According to GFN1-xTB (tight binding), Ge5Si3 (P3m1, #156) (+1.6% strain applied along the [1-100] axis) has a ΔE vs. the undeformed cell of 1.942 meV/atom and a uniaxial stress (tension positive) of 1.639 GPa. At the r²SCAN level, Al2AsSb (P3m1, #156) (biaxial ε_∥ = -1%, (0001) plane) shows a ΔE vs. the undeformed cell of 2.407 meV/atom and a mean in-plane stress (negative in compression) of -1.498 GPa. According to PET-OMAD-S (machine-learned potential), RhMo (R-3m, #166) (biaxial ε_∥ = -1%, (0001) plane) has a ΔE vs. the undeformed cell of 4.849 meV/atom and a mean in-plane stress (negative in compression) of -5.670 GPa. At the PET-OMat-S (machine-learned potential) level, In4N2PSb (Cm, #8) (+2% biaxial strain in (001), no Poisson relaxation) shows a ΔE vs. the undeformed cell of 7.691 meV/atom and a mean in-plane stress (negative in compression) of 2.570 GPa.